Computed values

Q: What does r2SCAN+rVV10 give for C4H8ClCuOS (P21/c)?
A: The electron mass (along a) is 1.8 m_e, the electron mass (along b) is 2.2 m_e and the electron mass (normal to the ab plane) is 14 m_e.